With DFT-LDA, we obtain for a neutral vacant Na site in Na₂ThAs₂ (sodium thorium arsenide) (space group P-3m1, No. 164) (45-atom supercell, referenced to the pure elements) (remark: doubtful: it includes the strain energy of another functional's geometry) a formation enthalpy of 1.88 eV. With MVS, we obtain for a neutral vacant N site (site 2 of 3) in Ti₆N₅ (titanium nitride) (space group C2/m, No. 12) (33 atoms per supercell) an electronic DOS in a window of about ±0.4 eV centered on the Fermi energy of 0.446 states/eV per atom.